Computed values

| compound | symmetry | case | method | remark | result |
|---|---|---|---|---|---|
| indium vacancy with incorporated hydrogen near the interface between amorphous Al2O3 and the amorphous In3GaZn2O8 beneath it | - | 2.3 angstroms inside the In3GaZn2O8 (amorphous) from interface 1 | HSE06 | one site in one model | net spin magnetic moment in charge state -1 1 μB; shortest bond distance from the H atom, to a neighbouring O, charge state -1 0.974 Å; intrinsic atomic orbital charge, H atom, q = -1 0.38 e; Hirshfeld spin population of the most spin-polarized atom, O, charge state -1 0.50 μB |
| indium gallium zinc oxide InGaZnO4 | P2/m, #10 | O(i) defect, cation-ordered structure, total magnetic moment 1 μB for q = +1 and 0 μB for q = 0 | r²SCAN | one charge would lose its carrier to a band; from an extrapolated curve; such barriers missed their lab check, and real ones can be far lower | height of the crossing point above the initial-state minimum in the configuration coordinate diagram, electron capture at q = +1 0.10 eV; Marcus barrier for conduction-band electron capture by the +1 charge state 0.23 eV; classical hole capture barrier at charge 0 from the configuration coordinate diagram 0.29 eV; Marcus barrier height for hole trapping at the defect with charge 0 0.32 eV |
| magnesium nickel boride MgNi3B2 | P6422, #181 | r2SCAN-relaxed structure | r²SCAN | - | ⟨v_F⟩ 2.72 ×10⁵ m/s |
| pristine (100) surface of TiN | - | dicarbonyl(methylcyclopentadienyl)(nitrosyl)molybdenum adsorbed on a full inhibitor layer of butanethiol (bound by BuSH → C4H9S* + ½ H2; 5.6 per nm²), less one molecule per cell,, lateral cell area: 1.78 nm² | optB88-vdW//r²SCAN+rVV10 | not checked against measurements; the reference layer relaxed to a lower form | adsorption energy for molecular (undissociated) adsorption, negative if favourable -0.75 eV |